According to DFT-r2SCAN, an In atom (bonded to 6 O; 2.77 Å from the defect) at interstitial H (charge +1; as a hydroxyl; nearest metals Ga at 2.3 Å, Ga at 2.7 Å, Zn at 2.7 Å, In at 2.8 Å and Zn at 3.0 Å) in InGaZnO$_4$ quenched into the amorphous state at 270 K ps⁻¹ (remark: not checked against measurements; a learned potential made the glass; without the cell's charged background, about 0.2 eV higher per unit of positive charge; with the core hole its sign may differ) has an initial-state In 1s binding-energy shift (relative to its element's mean in the defect-free film) of 0.54 eV and an initial-state In 1s binding-energy shift (relative to the same atom without the defect) of 0.44 eV. According to DFT-r2SCAN, an In atom (bonded to 5 O; to 6 O without the defect; 2.07 Å from the defect) at an O vacancy (charge 0; the missing O was bonded to 4 In; nearest metals In at 1.6 Å, In at 2.1 Å, In at 2.1 Å and In at 2.7 Å) in amorphous In2O3 (remark: not checked against measurements; a learned potential made the glass; it may ionize in a larger cell; with the core hole its sign may differ) has an initial-state In 1s binding-energy shift (relative to its element's mean in the defect-free film) of 0.42 eV and an initial-state In 1s binding-energy shift (relative to the same atom without the defect) of 0.27 eV.